Cs2CaCdP2 (space group P-4m2, No. 115)
functional: mBJ
remark: doubtful
hole eff. mass (directional harmonic avg.): 1.182 m_e

K2Pd3Se4 (space group Fmmm, No. 69)
functional: r2SCAN+D3(BJ)
hole eff. mass (directional harmonic avg.): 0.678 m_e

Sr4PbS5 (space group I4/m, No. 87)
functional: GLLB-SC
hole eff. mass (directional harmonic avg.): 0.517 m_e

lithium aluminum diselenide (space group P-4m2, No. 115)
functional: PBEsol+SOC
remark: doubtful
hole eff. mass (directional harmonic avg.): 0.557 m_e

SnPbCdO2Cl2 (space group Cm, No. 8)
functional: rVV10
remark: doubtful
hole eff. mass (directional harmonic avg.): 2.017 m_e

ScGaAl2N4 (space group Pm, No. 6)
functional: DFT (r2SCAN)
hole eff. mass (directional harmonic avg.): 2.693 m_e

SrCaAl2Si2O8F2 (space group C2, No. 5)
functional: r2SCAN+D3(BJ)-ATM
hole eff. mass (directional harmonic avg.): 2.999 m_e
max. Γ phonon freq. (computed cell): 966.9 cm-1
alloy formation enthalpy from the C2/c parent compounds CaAlSiO4F and SrAlSiO4F: 1.036 meV per atom

SrCa2S3 (space group P-3m1, No. 164)
functional: DFT (r2SCAN)
hole eff. mass (directional harmonic avg.): 0.537 m_e

Al6As5Sb (space group C222, No. 21)
functional: mBJ
hole eff. mass (directional harmonic avg.): 0.295 m_e

CsK4Cl5 (space group Immm, No. 71)
functional: r2SCAN+D4
remark: doubtful
hole eff. mass (directional harmonic avg.): 1.324 m_e

CaMg5As4 (space group P-3m1, No. 164)
functional: MS1
hole eff. mass (directional harmonic avg.): 0.266 m_e

disodium trisulfide (space group Fdd2, No. 43)
functional: rev-vdW-DF2
hole eff. mass (directional harmonic avg.): 2.150 m_e

LiScAuAl (space group F-43m, No. 216)
functional: MS2
hole eff. mass (directional harmonic avg.): 0.388 m_e

YAlPAs (space group R3m)
functional: DFT (PBEsol)
hole eff. mass (directional harmonic avg.): 0.335 m_e

AgCuHgGeS4 (space group I-4, No. 82)
functional: DFT (r2SCAN)
remark: doubtful: the gap is so narrow that the bands may be inverted
hole eff. mass (directional harmonic avg.): 0.203 m_e

BaMgSe2 (space group R3m, No. 160)
functional: DFT (LDA)
hole eff. mass (directional harmonic avg.): 0.301 m_e

Sr3Sn2O7 (space group Cmmm, No. 65)
functional: DFT (r2SCAN)
hole eff. mass (directional harmonic avg.): 1.079 m_e

AgCo2BO4 (space group I-42m)
functional: hybrid DFT (HSE06)
remark: not the ground state
hole eff. mass (directional harmonic avg.): 1.382 m_e
largest local magnetic moment (spin contribution): 2.616 μB

PbSi5C6 (space group P-4m2, No. 115)
functional: DFT (LDA)
remark: doubtful
hole eff. mass (directional harmonic avg.): 0.851 m_e

Al4SeS5 (space group Cm)
functional: rVV10
remark: doubtful
hole eff. mass (directional harmonic avg.): 0.541 m_e

Ga3BP4 (space group Cm, No. 8)
functional: DFT (PBEsol)
hole eff. mass (directional harmonic avg.): 0.292 m_e
G_Hill: 63.28 GPa
Young's modulus (Voigt–Reuss–Hill average): 155.7 GPa
max. Γ phonon freq. (computed cell): 615.6 cm-1
alloy formation enthalpy from the P63mc parent compounds BP and GaP: 159.1 meV per atom
ν_H: 0.230

Ba3MgO4 (space group Pmmm, No. 47)
functional: DFT (r2SCAN)
remark: doubtful
hole eff. mass (directional harmonic avg.): 0.859 m_e

K3H2Cl (space group P-3m1, No. 164)
functional: DFT (PBEsol)
remark: doubtful
hole eff. mass (directional harmonic avg.): 5.124 m_e

K2Li2ThS4 (space group C2/m, No. 12)
functional: optB86b-vdW
remark: doubtful
hole eff. mass (directional harmonic avg.): 4.413 m_e

CsRbSc2O4 (space group P-6m2, No. 187)
functional: AM05
hole eff. mass (directional harmonic avg.): 1.331 m_e

NaRhS2 (space group P-3m1)
functional: DFT (PBEsol)
hole eff. mass (directional harmonic avg.): 1.287 m_e
G_Hill: 37.22 GPa
Young's modulus (Voigt–Reuss–Hill average): 95.53 GPa
c11: 153.7 GPa
c12: 57.11 GPa

yttrium orthoniobate (space group P2/c, No. 13)
functional: HSEsol+SOC
hole eff. mass (directional harmonic avg.): 1.624 m_e
G_Hill: 77.83 GPa
Young's modulus (Voigt–Reuss–Hill average): 202.8 GPa
max. Γ phonon freq. (computed cell): 834.2 cm-1
ν_H: 0.303
v_L (polycrystal): 6.922 km/s

AgBS2 (space group I-42d, No. 122)
functional: DFT (PBEsol)
hole eff. mass (directional harmonic avg.): 0.702 m_e
G_Hill: 23.80 GPa
Young's modulus (Voigt–Reuss–Hill average): 66.41 GPa
c11: 154.7 GPa
c12: 92.60 GPa

Mg3ZnSe4 (space group Amm2, No. 38)
functional: DFT (r2SCAN)
hole eff. mass (directional harmonic avg.): 0.469 m_e

GaB3N4 (space group P-43m, No. 215)
functional: hybrid DFT (HSE06)
hole eff. mass (directional harmonic avg.): 0.619 m_e
alloy formation enthalpy from the F-43m parent compounds BN and GaN: 357.0 meV per atom

Mg2Zn4Se3S2Te (space group P1, No. 1)
functional: DFT (PBEsol)
hole eff. mass (directional harmonic avg.): 0.350 m_e
G_Hill: 22.29 GPa
Young's modulus (Voigt–Reuss–Hill average): 59.40 GPa
max. Γ phonon freq. (computed cell): 345.1 cm-1
alloy formation enthalpy from the P3 parent compounds Mg2Zn4S5Te and Mg2Zn4Se5Te: 5.985 meV per atom
ν_H: 0.332

Cd2HgZnTe4 (space group P3m1)
functional: DFT (PBEsol)
remark: doubtful: the gap is so narrow that the bands may be inverted
hole eff. mass (directional harmonic avg.): 0.070 m_e